Calculations on a silicon monovacancy ($\mathrm{V_{Si}}$) in beta-silicon nitride (charge -1, spin 1/2, about C1 symmetry, nucleus: N with 1 N at 1.50 Å and 2 Si at 1.73 to 1.77 Å, part of the defect, 4.01 Å from the atom with the most spin) with HSE06 hybrid DFT yield a smallest-magnitude principal value of the ¹⁴N hyperfine tensor of 0.00 MHz, a ¹⁴N HFC principal value A$_{ii}$ (second largest in magnitude) of -0.26 MHz, a ¹⁴N hyperfine A-tensor eigenvalue with the largest absolute value of -0.27 MHz and a part of the ¹⁴N hyperfine constant a$_{iso}$ due to core-electron spin polarization of 0.01 MHz.